DFT results

## orthorhombic Rb₆GaP₂ (Ibam)
r2SCAN results
mean atomic volume: 53.3 A^3/atom

## rhombohedral ZrMoC₂ (R3m)
r2SCAN results
mean atomic volume: 11.7 A^3/atom

## Sn4SbTe7 (P-3m1)
r²SCAN+rVV10, from the Fermi surface results
mean free-carrier plasma frequency ωpl: 2.53 eV

## C40 VSi₂(0001) slab
PBEsol results
work function φ: 4.21 eV
observed: VSi2 (P6222): work function 3.2 eV (298 K)

## orthorhombic Zr₂O₃S (Pca2₁)
HSE06 results
theoretical smallest direct gap: 2.80 eV

## MnTe2O5 (Pbcn), (001) surface
r²SCAN+U results
surface energy: 0.35 J/m^2

## monoclinic Cu₂Ta₃NbO₁₁ (Cc)
r²SCAN+U results
magnetization M: 0.00 μ_B/atom

## tetragonal LiBeP (P4/nmm)
r²SCAN+rVV10 results
magnetization M: 0.00 μ_B/atom

## tetragonal ZrTiRu₄Ge₂ (P4/mmm)
HSE06 results
magnetization M: 0.00 μ_B/atom

## MgZnSeS (P3m1)
HSE06 results
E_f: -1.21 eV/atom

## CdZnSb2 (P21/c)
HSE06 results
theoretical smallest direct gap: 0.58 eV

## trigonal CoAl₅Te₃O₁₈(101̄0) slab (P321), spin polarisation off
r2SCAN results
surface energy: 1.67 J/m^2

## triclinic As₂Cl₅ (P1̄)
rev-vdW-DF2 results
E_f: -0.75 eV/atom

## rhombohedral Li₅Nb₅Rh₅Tl₂In₃ (R3m)
HSE06 results
theoretical smallest direct gap: 1.41 eV
theoretical band gap with SOC: 1.12 eV

## tetragonal AgCu₂In₃Se₂S₄ (P4̄m2), temperature: 300
Boltzmann equation in PET-MAD, on a structure that the potential relaxed and DFT didn't results
average phonon thermal conductivity at 300 K from Boltzmann transport with an ML potential: 1.97 W/(m·K)
largest principal value of the lattice thermal conductivity tensor at 300 K (machine learning interatomic potential, phonon BTE): 2.35 W/(m·K)
smallest principal value of the MLIP-based BTE lattice thermal conductivity tensor at 300 K: 1.19 W/(m·K)
κph anisotropy ratio (max/min, 300 K, MLFF + BTE): 1.98
average isotopically pure lattice thermal conductivity at 300 K (BTE, machine-learning potential): 1.98 W/(m·K)
mode-averaged relative phonon linewidth ⟨Γ/ω⟩ (MLFF + BTE, 300 K): 3.80 %

## cubic Tb₇P₂S₆ (Fm3̄m)
r2SCAN results
E_f: -2.29 eV/atom

## tetragonal BeAlBS₄ (I4̄)
HSE06 results
theoretical smallest direct gap: 3.70 eV

## ScZr4C4O (I4/mmm)
r2SCAN results
lowest principal value of ρe-ph at 300 K from r2SCAN with any correction for spin-orbit interaction: 14.82 micro-ohm cm

## TiSnO3 (R3m)
r²SCAN+rVV10 results
volumetric mass density: 5.72 g/cc
formation energy with respect to competing phases: 104 meV/atom
cohesion energy: 5.90 eV/atom

## tetragonal Zr₅Zn₂ (I4/mmm)
r2SCAN results
E_f: -0.16 eV/atom

## orthorhombic SnAs₂ (Pnnm), spin-orbit: if heavy
Eliashberg theory (on r²SCAN's linear response, with PBEsol's spin-orbit correction) results
Tc (isotropic Migdal–Eliashberg): 0.3 K
Tc (anisotropic Eliashberg, r2SCAN, any SOC correction included): 0.4 K
electron-phonon interaction constant λ: 0.44
logarithmic moment ω_log of the Eliashberg spectral function at the r2SCAN level, after any spin-orbit correction: 10.8 meV
r2SCAN electronic specific heat coefficient γ, including any spin-orbit correction: 3.20 mJ/(mol K²)
London magnetic penetration depth of the defect-free crystal (r2SCAN plus any SOC correction): 62 nm

## rhombohedral BaSc₂Si₂O₈ (R3̄)
r2SCAN results
magnetization M: 0.00 μ_B/atom

## triclinic Tl₂PdAs₄Se₆S₂ (P1̄), temperature: 300
r²SCAN+rVV10 results
largest principal value of the r2SCAN BTE lattice thermal conductivity tensor at 300 K: 0.64 W/(m·K)
isotopically pure average lattice thermal conductivity at 300 K (r2SCAN, BTE): 0.46 W/(m·K)
relative weight of four-phonon processes in the scattering of heat-conducting phonons at 300 K (r2SCAN Boltzmann transport): 16.3 %
mean free path above which phonons carry half of the heat at 300 K (Boltzmann transport, r²SCAN): 7.8 nm
lattice thermal conductivity κa at 300 K from r2SCAN BTE calculations: 0.64 W/(m·K)
component of the lattice thermal conductivity tensor along b at 300 K (DFT-r2SCAN, BTE): 0.40 W/(m·K)

## cubic LiCuS (F4̄3m)
r²SCAN+D4 results
mean atomic volume: 13.9 A^3/atom

## monoclinic Sc₄Te₄Se(312̄) slab (C2/m)
r²SCAN+rVV10 results
surface energy: 0.53 J/m^2

## rhombohedral AgTaI₆ (R3̄), element: Ag
r²SCAN+rVV10 results
lowest phonon frequency among zone-center optical and cell-doubling modes (dispersion-corrected r2SCAN): 22 cm-1

## cubic BaLa₂O₄(100) slab (Fd3̄m)
r2SCAN results
remark: may be polar
surface energy: 1.04 J/m^2

## orthorhombic CsDySb₂TeSe₄(001) slab (Pnma)
r²SCAN+rVV10 results
remark: 4f levels left out
E_vac − E_VBM: 5.16 eV

## tetragonal TlAuGeTe₃ (I422)
r2SCAN results
E_f: -0.17 eV/atom

## Ba2AgScO4 (P4/mmm)
PBEsol, with HSE06's band energies results
n-type weighted mobility μn(md*/m0)^(3/2): 38 cm² V⁻¹ s⁻¹
μe along c: 6 cm² V⁻¹ s⁻¹

## tetragonal CaPt₂O₄ (P4₂/mmc)
PBEsol results
shear modulus: 45 GPa
Young's modulus E: 117 GPa

## hexagonal DyMgGa (P6̄2m)
r2SCAN results
intrinsic resistivity at 300 K: 52.9 micro-ohm cm